VIr3 [Pm-3m]
functional: r²SCAN
density of states at the Fermi energy including spin-orbit interaction: 0.46 per eV per atom
cohesive energy including spin-orbit coupling: 6.48 eV atom⁻¹